Computed values

According to r2SCAN, Co$_9$TaHf$_2$ [R-3m] (under biaxial strain of +2.25% in the (0001) plane, other dimensions fixed) has a density of states within about 0.4 eV of the Fermi level of 1.423 states/eV per atom, an energy relative to the unstrained cell of 20.75 meV/atom and a mean in-plane stress, positive in tension of 11.56 GPa.
According to r2SCAN+SOC, PbZr$_4$C$_2$Se [P-6m2] has a density of states within about 0.2 eV of the Fermi level of 0.334 states/eV per atom.